First-principles data

Compound & System & Theory & Remark & Result \\
\hline
a 3-atom Co cluster on bare Si0.5Ge0.5(100), with buckled dimers (p(2×2)) & lowest form found, including any reaction with the surface & r2SCAN+rVV10 & an atom lies within the surface; it reacts with the surface, and a lower structure may well be missing & shortest Co-Co distance in the cluster 2.70 Å; shortest interatomic distance to Ge in the surface 2.19 Å; total Bader charge of the cluster -0.81 e; Σm_Hirshfeld over the cluster atoms (spin only) 2.5 μB; adhesion energy of the cluster to the support, without cluster relaxation energy (positive = attractive) 9.72 eV \\
Co4 adsorbed on clean wurtzite ZnO(10$\bar{1}$0) & most stable structure that is 3D or stands on the surface & r2SCAN+rVV10 & - & shortest Co-Co distance in the cluster 2.23 Å; shortest interatomic distance to O in the surface 1.86 Å; total Bader charge of the cluster 0.62 e; Σm_Hirshfeld over the cluster atoms (spin only) 8.0 μB; adhesion energy of the cluster to the support, without cluster relaxation energy (positive = attractive) 5.38 eV \\